At the LAK on r²SCAN geometries level, an O atom (bonded to 1 In, 2 Ga and 1 Zn; 2.93 Å from the defect) at an O vacancy holding one H (charge -1; as H on metal; the missing O was bonded to 3 In; nearest metals In at 1.9 Å, In at 1.9 Å, In at 2.0 Å, Zn at 2.9 Å and Ga at 3.5 Å) in melt-quenched amorphous InGaZnO4 (quench rate 3 K/ps) (remark: such values missed their lab check; a learned potential made the glass; metals trap two of the electrons, and in HSE06 such forms are almost never as stable as charge +1; includes a lasting rearrangement of the glass) shows a C_Q(¹⁷O) of 3.20 MHz. At the r2SCAN meta-GGA level, an O atom (bonded to 3 Ga; 3.37 Å from the defect) at interstitial H (charge +1; as a hydroxyl; nearest metals Ga at 2.3 Å, Ga at 2.6 Å, Ga at 2.6 Å, Ga at 2.7 Å and Ga at 2.9 Å) in amorphous indium gallium oxide with an atomic In:Ga ratio of 1:5 (remark: such values missed their lab check; a learned potential made the glass) shows a C_Q(¹⁷O) of 3.92 MHz and an EFG asymmetry parameter η of 0.50. According to r2SCAN meta-GGA, an O atom (bonded to 1 In and 2 Ga; 3.89 Å from the defect) at an O vacancy holding two H (charge +2; as one H on metal and a hydroxyl; the missing O was bonded to 3 In and 1 Zn; nearest metals Zn at 1.8 Å, In at 2.1 Å, In at 2.4 Å, In at 2.4 Å and Ga at 3.8 Å) in amorphous InGaZnO_x (In/Ga/Zn molar ratio 2/1/1) (remark: such values missed their lab check; a learned potential made the glass) has a C_Q(¹⁷O) of 5.76 MHz and an EFG asymmetry parameter η of 0.26. At the HSE06 on r²SCAN geometries level, an O atom (bonded to 2 In and 1 Zn at 1.93 to 2.18 Å) in amorphous InGaZnO_x (In/Ga/Zn molar ratio 2/2/1) (non-defective cell, melt-quench realization 7) (remark: such values missed their lab check; a learned potential made the glass) shows a C_Q(¹⁷O) of 4.52 MHz.